| compound | symmetry | case | theory | remark | result |
|---|---|---|---|---|---|
| amorphous InGaZnO4 with an amorphous Al2O3 overlayer | - | added N atom (bonded to 1 H at 1.03 Å, 1 Ga at 1.92 Å, 1 Zn at 2.02 Å and 2 Al at 2.08 to 2.20 Å; 0.3 Å into the amorphous InGaZnO4 from the interface) at N on O's site with added H (charge 0; 0.7 Å into the amorphous InGaZnO4 from the interface) in a stack | r2SCAN ΔSCF on HSE06 geometries | atoms' shifts narrowly missed their lab check; one small model of the interface; includes a wider rearrangement of the stack | N 1s photoelectron binding energy Eb (from the a-InGaZnO4 valence-band top, scale anchored to one experimental line) 395.45 eV |
| reaction Rh(EtCp)(chd)* → Rh(chd)* + (EtCp)* on Rh(111) precovered with 10.2 H per nm² | - | 1.57 nm² cell, chd: 1,3-cyclohexadiene | r2SCAN+rVV10//rev-vdW-DF2 | the same calculation in rev-vdW-DF2 missed its lab check on clean surfaces' barriers; any barrier to entering the layer is left out; DFT didn't follow the whole path; the saddle is mainly another motion than the bond's breaking; the slab's lower magnetic state isn't used | transition-state energy relative to the gas-phase reactant -1.22 eV |
| As vacancy near the heterointerface of In0.5Al0.5As grown pseudomorphically on In0.5Ga0.5As(001) | - | 2.2 Å into the In0.5Al0.5As from interface 1, at a site bonded to 2 Al + 2 In, Fermi level at the VBM of In0.5Ga0.5As, against grey As | HISS | one site in one model; the defect moves or rebonds away from this site; not converged with the cell's size; not checked against measurements | E^f (q = -3) 7.61 eV |
| hexagonal GaN | - | complex of sulfur substituting for nitrogen and a nitrogen monovacancy, net magnetization 1 μB (q = +1), 0 μB (q = 0) | DFT-HSE06 | - | trap level Et − Ev (0/+1) 2.51 eV; trap depth Ec − Et (0/+1) 0.71 eV |
| aqueous cleavage of the Si-O bond of Si(OH)3-OSO2OH (a cluster model of SiO2 in sulfuric acid) by OH⁻ with N(CH3)4⁺ | - | explicit solvation by 3 extra waters, 1 molar etchant in preassociated form, associative channel | ωB97M-V/SMD//B3LYP-D4 | this method missed its lab check; rough, as its top isn't a saddle | gas-phase ΔEel part of the activation Gibbs energy at 25 °C 144.4 kJ/mol; solvation part of ΔG_act (continuum model, T = 25 °C) -115.9 kJ/mol; zero-point component ΔE_ZPE of the Gibbs activation energy at 25 °C 6.4 kJ/mol; thermal enthalpy correction to ΔG‡ (excluding ZPE) at 25 °C -8.0 kJ/mol; −TΔS‡ at 25 °C 16.0 kJ/mol |
| SiO2 on Si0.5Ge0.5(001) pseudomorphic to Si | - | Si atom (bonded to 1 H at 1.46 Å and 3 O at 1.62 to 1.64 Å; bonded to the added H; 2.0 Å into the amorphous SiO2 from the interface) at interstitial H (charge 0; spin moment 1 μB; 1.8 Å into the amorphous SiO2 from the interface) in a stack | r2SCAN ΔSCF on HSE06 geometries | atoms' shifts narrowly missed their lab check; one small model of the interface; the alloy is an ordered stand-in; the mean of any spin-split line; the frozen core made Si's shifts 12% too large in test molecules | Si 2p core-level shift relative to the same atom in the defect-free structure 0.18 eV |
| BAs | F-43m | N on As's site at the B core of the 90° Shockley partial, Burgers vector 1/6⟨112⟩, line along ⟨110⟩, glide plane (111), core structure: glide set, with the double-period reconstruction, one defect per 13.5 Å of line | HSE06 on r2SCAN geometries | the same calculation in r2SCAN missed its lab check in Si | binding energy to the dislocation (positive = attractive) at a Fermi level 0.13 eV above the VBM 0.99 eV; binding energy to the dislocation (positive = attractive) at a Fermi level 0.98 eV above the VBM 0.95 eV |
| N2O(a) → N2(a) + O(a) on Ru(0001) precovered with 0.6 p-cymene/nm² | - | 1.59 nm² cell, cymene: p-cymene | harmonic transition-state theory on RPBE//rev-vdW-DF2 | any barrier to entering the layer is left out | log₁₀ of the reaction probability per gas-surface collision at 300 °C, without blocking by the layer -2.8 |